Computed values

According to RPA@r2SCAN, Ni2AuIn [P4/mmm, tetragonal] has an energy relative to the Fm-3m order of 29.81 meV/atom.